When Pb4Se2STe (Cmmm) is calculated with hybrid DFT (HSE06) (remark: doubtful: the cell and its end members may not have kept one structure), the enthalpy of mixing ΔH_mix from the Cmmm end members Pb4Se3Te and Pb4S3Te is -7.528 meV per atom.